clean C54-TiSi2(001), reaction MoCl5 → MoCl4* + Cl* at a full inhibitor layer of bis(dimethylamino)dimethylsilane (bound by SiMe2(NMe2)2 → SiC4H12N* + C2H6N*; 1.3 per nm²), 1.57 nm² cell, gas at 10 Pa; transition-state theory on optB88-vdW//r²SCAN+rVV10 (remark: not checked against measurements; from a constrained structure, not a true saddle; other bonds change too; the inhibitors move aside, over an unknown barrier; the product can fall back, so it assumes a further step that takes 1 s; the slab has a lower form; with estimated vibrations); common logarithm of the net per-site reaction rate in s⁻¹ at 250 °C, competition from other reactions ignored -1.0; common logarithm of the net per-site reaction rate in s⁻¹ at 400 °C, competition from other reactions ignored -0.4; common logarithm of the net per-site reaction rate in s⁻¹ at 550 °C, competition from other reactions ignored 0.1